DFT results

| Crystal | Symmetry | System | Functional | Formation energy [eV] |
|---|---|---|---|---|
| TaPtSSe3 | #156 | neutral interstitial H atom, 24-atom cell, μi = μi(pure element) | r²SCAN+rVV10 | 0.28 |